Calculated properties

According to GGA-PBEsol, MoAl5 (space group P6322) has an energy of formation of -0.2 eV/atom.
At the MACE-MPA-0 (machine-learned potential) level, Ni3AuCu2Sn2 (space group Amm2, orthorhombic) shows an energy of formation of -0.1 eV/atom.